DFT-LDA predicts that polar orthorhombic (Pca21) Hf0.5Zr0.5O2 with Ta on 3.12% of the cation sites and N on 1.56% of the anion sites (stress-free, one quasi-random Zr16Hf15TaO63N cell, single domain, axis 1 the long one and 3 along the polarization as counted from fluorite) (remark: not checked against measurements) has an elastic constant C11 of 418 GPa, an elastic constant C22 of 409 GPa, an elastic constant C33 of 394 GPa, an elastic constant C23 of 139 GPa, an elastic constant C13 of 133 GPa and an elastic constant C12 of 169 GPa.
DFT-LDA gives wurtzite AlN with 8.33% Ga and 8.33% Lu on the cation sublattice (stress-free, one quasi-random Al40Ga4Lu4N48 cell, single domain) (remark: not checked against measurements) an elastic constant C11 of 355 GPa, an elastic constant C12 of 143 GPa, an elastic constant C13 of 120 GPa, an elastic constant C33 of 328 GPa and an elastic constant C44 of 102 GPa.
DFT-LDA gives polar orthorhombic Hf0.5Zr0.5O2 (space group Pca2_1) with 12.5% of the cations replaced by In and 12.5% by Ta (stress-free, one quasi-random Hf12Zr12In4Ta4O64 cell, single domain, axis 1 the long one and 3 along the polarization as counted from fluorite) (remark: not checked against measurements) an elastic constant C11 of 373 GPa, an elastic constant C22 of 389 GPa, an elastic constant C33 of 370 GPa, an elastic constant C23 of 134 GPa, an elastic constant C13 of 115 GPa and an elastic constant C12 of 155 GPa.
HSE06 hybrid DFT predicts that polar orthorhombic (Pca21) ZrO2 with Dy on 18.8% of the cation sites and compensating vacancies on 4.69% of the O sites (stress-free, one quasi-random Zr26Dy6O61 cell, single domain, axis 1 the long one and 3 along the polarization as counted from fluorite) (remark: not checked against measurements; the polar phase is strongly distorted; a more distorted form of the stress-free polar phase is lower) has an elastic constant C11 of 297 GPa, an elastic constant C22 of 375 GPa, an elastic constant C33 of 377 GPa, an elastic constant C23 of 127 GPa, an elastic constant C13 of 91 GPa and an elastic constant C12 of 117 GPa.
HSE06 hybrid DFT gives polar orthorhombic (Pca21) HfO2 with Sr on 6.25% of the cation sites and compensating vacancies on 3.12% of the O sites, with the dopants filling adjacent cation planes in turn, normal to the polar phase's b axis (stress-free, Hf30Sr2O62 cell, single domain, axis 1 the long one and 3 along the polarization as counted from fluorite) (remark: not checked against measurements) an elastic constant C11 of 280 GPa, an elastic constant C22 of 359 GPa, an elastic constant C33 of 370 GPa, an elastic constant C23 of 114 GPa, an elastic constant C13 of 71 GPa and an elastic constant C12 of 106 GPa.
r²SCAN+rVV10 predicts that polar orthorhombic (Pca21) HfO2 with Ce on 6.25% of the cation sites ((001) film at -3% biaxial strain, one quasi-random Hf30Ce2O64 cell, single domain, axis 1 the long one and 3 along the polarization as counted from fluorite) (remark: not checked against measurements) has an elastic constant C11 of 487 GPa, an elastic constant C22 of 416 GPa, an elastic constant C33 of 447 GPa, an elastic constant C23 of 170 GPa, an elastic constant C13 of 160 GPa and an elastic constant C12 of 225 GPa.
r²SCAN+rVV10 gives Pca2₁ Hf0.5Zr0.5O2 with 12.5% Y on cation sites, compensated by vacancies on 3.12% of O sites ((001) film at +2% biaxial strain, one quasi-random Hf14Zr14Y4O62 cell, single domain, axis 1 the long one and 3 along the polarization as counted from fluorite) (remark: not checked against measurements) an elastic constant C11 of 255 GPa, an elastic constant C22 of 343 GPa, an elastic constant C33 of 345 GPa, an elastic constant C23 of 109 GPa, an elastic constant C13 of 85 GPa and an elastic constant C12 of 81 GPa.
r²SCAN+rVV10 predicts that Pca2₁ Hf0.5Zr0.5O2 with 3.12% Ca on cation sites, compensated by vacancies on 1.56% of O sites ((001) film at 0% biaxial strain, one quasi-random Zr16Hf15CaO63 cell, single domain, axis 1 the long one and 3 along the polarization as counted from fluorite) (remark: not checked against measurements) has an elastic constant C11 of 378 GPa, an elastic constant C22 of 388 GPa, an elastic constant C33 of 384 GPa, an elastic constant C23 of 128 GPa, an elastic constant C13 of 118 GPa and an elastic constant C12 of 150 GPa.
r2SCAN meta-GGA gives Pca2₁ HfO2 with 6.25% La on cation sites, compensated by vacancies on 1.56% of O sites ((111) film at +2% biaxial strain, one quasi-random Hf30La2O63 cell, single domain, axis 1 the long one and 3 along the polarization as counted from fluorite) (remark: not checked against measurements) an elastic constant C11 of 213 GPa, an elastic constant C22 of 345 GPa, an elastic constant C33 of 350 GPa, an elastic constant C23 of 101 GPa, an elastic constant C13 of 47 GPa and an elastic constant C12 of 71 GPa.
DFT (PBEsol) gives Pca2₁ ZrO2 with 12.5% La on cation sites, compensated by vacancies on 3.12% of O sites ((111) film at 0% biaxial strain, one quasi-random Zr28La4O62 cell, single domain, axis 1 the long one and 3 along the polarization as counted from fluorite) (remark: not checked against measurements; the polar phase is strongly distorted) an elastic constant C11 of 287 GPa, an elastic constant C22 of 362 GPa, an elastic constant C33 of 350 GPa, an elastic constant C23 of 131 GPa, an elastic constant C13 of 96 GPa and an elastic constant C12 of 118 GPa.
r2SCAN meta-GGA gives wurtzite GaN co-doped with Zn on 4.17% of cation sites and O on 4.17% of anion sites (stress-free, one quasi-random Ga46Zn2N46O2 cell, single domain) (remark: not checked against measurements) an elastic constant C11 of 351 GPa, an elastic constant C12 of 131 GPa, an elastic constant C13 of 95 GPa, an elastic constant C33 of 388 GPa and an elastic constant C44 of 94 GPa.
r²SCAN+rVV10 predicts that wurtzite ZnO with Se on 2.08% of the anion sites (stress-free, Zn48O47Se cell, single domain) (remark: not checked against measurements) has an elastic constant C11 of 207 GPa, an elastic constant C12 of 130 GPa, an elastic constant C13 of 115 GPa, an elastic constant C33 of 219 GPa and an elastic constant C44 of 36 GPa.
r²SCAN+rVV10 predicts that wurtzite-structure AlN with 16.7% of its cation sites occupied by Nd (stress-free, one quasi-random Al40Nd8N48 cell, single domain) (remark: not checked against measurements) has an elastic constant C11 of 301 GPa, an elastic constant C12 of 135 GPa, an elastic constant C13 of 109 GPa, an elastic constant C33 of 311 GPa and an elastic constant C44 of 85 GPa.
HSE06 hybrid DFT predicts that wurtzite AlN with B on 8.33% of the cation sites (stress-free, one quasi-random Al44B4N48 cell, single domain) (remark: not checked against measurements) has an elastic constant C11 of 424 GPa, an elastic constant C12 of 145 GPa, an elastic constant C13 of 115 GPa, an elastic constant C33 of 394 GPa and an elastic constant C44 of 129 GPa.
DFT-LDA predicts that wurtzite GaN with 4.17% Li and 4.17% P on the cation sublattice (stress-free, one quasi-random Ga44Li2P2N48 cell, single domain) (remark: not checked against measurements) has an elastic constant C11 of 347 GPa, an elastic constant C12 of 131 GPa, an elastic constant C13 of 96 GPa, an elastic constant C33 of 387 GPa and an elastic constant C44 of 92 GPa.
HSE06 hybrid DFT gives polar orthorhombic (Pca21) HfO2 with Al on 3.12% of the cation sites, Gd on 3.12% of the cation sites and compensating vacancies on 1.56% of the O sites (stress-free, one quasi-random Hf30AlGdO63 cell, single domain, axis 1 the long one and 3 along the polarization as counted from fluorite) (remark: not checked against measurements) an elastic constant C11 of 322 GPa, an elastic constant C22 of 401 GPa, an elastic constant C33 of 398 GPa, an elastic constant C23 of 129 GPa, an elastic constant C13 of 90 GPa and an elastic constant C12 of 127 GPa.